With r2SCAN+rVV10, we obtain for H2S adsorbed on hydroxylated wurtzite ZnO(10-10), with 3.0 terminal OH, 3.0 bridging OH and 3.0 H2O per nm² (coverage 0.75 per nm², reacted: split into SH (on Zn) and H (on O), 1 S-H bond opened) (remark: not checked against measurements; other products may be lower) a reactive adsorption energy from the gas (negative if exothermic) of -0.69 eV.